Simulation summary

Within PET-OMat-S+D3(BJ) (machine-learned potential), I replacing S (I_S) in β-gallium(II) sulfide in P6_3/mmc (1 in 16) is found to have a substitution energy E_sub of 1.1 eV.
Within DFT-r2SCAN, Mg replacing Sc (Mg_Sc) in rhombohedral Sc2Mn3Al in R-3m (1 in 8) is found to have a substitution energy E_sub of 0.9 eV.
Sr substituting for Rb in RbF2 in I4/mmm (1 in 8) was studied in r2SCAN+D3(BJ)+SOC, where its substitution energy E_sub equals -6.4 eV.
La replacing Sr (La_Sr) in monoclinic SrPtPd2As in C2/m (1 in 6) was studied in AM05 (remark: doubtful: it includes the strain energy of another functional's geometry), where its substitution energy E_sub equals -1.1 eV.
Within vdW-DF2, Sb substituting for Sn in K2PbSn2Se4 in C2/m (1 in 12) (remark: doubtful: it includes the strain energy of another functional's geometry) is found to have a substitution energy E_sub of 1.0 eV.
Li replacing Ni (Li_Ni) (next to 4 Fe, 6 Ni and 2 Pd) in tetragonal Fe2Pt2PdNi3 in P4mm (1 in 12) was studied in DFT-PBEsol, where its substitution energy E_sub equals 0.2 eV.
Si substituting for P in CsGaP in Immm (1 in 10) was studied in PET-OMAD-S (machine-learned potential), where its substitution energy E_sub equals 1.7 eV.
Within optB86b-vdW, Bi replacing Mg (Bi_Mg) (site 1 of 3) in trigonal Mg3CdZn4S8 in P3m1 (1 in 9) (remark: doubtful: it includes the strain energy of another functional's geometry) is found to have a substitution energy E_sub of 4.1 eV.
N replacing S (N_S) (site 6 of 6) in trigonal TaSn4S6Se4 in P3m1 (1 in 18) was studied in PET-MAD-S 1.6 (machine-learned potential) (remark: doubtful: it includes the strain energy of another functional's geometry), where its substitution energy E_sub equals 2.9 eV.
Within MACE-MPA-0 (machine-learned potential), Al replacing In (Al_In) in tetragonal Yb2InGe2 in P4/mbm (1 in 6) is found to have a substitution energy E_sub of 0.1 eV.
Na substituting for Zn in wurtzite ZnS in P63mc (1 in 18) was studied in SevenNet-l3i5 (machine-learned potential), where its substitution energy E_sub equals 0.5 eV.
Within MACE-MPA-0 (machine-learned potential), Sc replacing Fe (Sc_Fe) in tetragonal FeSi2 (iron disilicide) in P4/mmm (1 in 8) is found to have a substitution energy E_sub of 2.0 eV.
Within DFT (LDA), Bi substituting for Os in OsCl4 in Cmmm (1 in 6) (remark: doubtful: it includes the strain energy of another functional's geometry) is found to have a substitution energy E_sub of -1.6 eV.
Within DFT-PBEsol, Sb replacing Te (Sb_Te) in tetragonal CsRbTe in P4/nmm (1 in 8) is found to have a substitution energy E_sub of 2.6 eV.
Within DFT (LDA), Zr replacing Ti (Zr_Ti) in hexagonal Ti3IrPdIn3 in P-6 (1 in 9) (remark: doubtful: it includes the strain energy of another functional's geometry) is found to have a substitution energy E_sub of -0.2 eV.
Bi replacing Sb (Bi_Sb) in skutterudite SrRu4Sb12 (1 in 24) was studied in optB88-vdW (remark: doubtful: it includes the strain energy of another functional's geometry), where its substitution energy E_sub equals 0.4 eV.